Simulation summary

Formula & Space group & Theory & V/N [Å³ per atom] \\
\hline
Y$_2$Sc$_2$Ge$_2$N & I4/mmm & PET-OMat-S (machine-learned potential) & 20 \\
Hf2N & Pnnm & rev-vdW-DF2 & 15 \\
ordered Sr$_{0.5}$Ca$_{0.5}$Mg$_2$AlSn & Amm2 & PET-MAD-S 1.6 (machine-learned potential) & 26 \\
SrPtH$_2$ & R$\bar{3}$m & SCAN+rVV10 & 16 \\